{"formula": "indium gallium aluminum phosphide InGaAlP3", "sg": "P3m1, trigonal", "case": "(0001) biaxial strain, ε = -2%", "xc": "PET-OMat-S (machine-learned potential)", "V/N [A^3/atom]": 22.0}